First-principles data

With r²SCAN+rVV10, we obtain for the (014) Br$_{18}$Cs$_6$InPb$_5$ surface (P$\bar{1}$) a γ$_{surf}$ of 0.25 J/m².
With DFT-r2SCAN, we obtain for the (001) Ba$_7$F$_{12}$I$_2$ surface (I4/mmm) a γ$_{surf}$ of 0.04 J/m².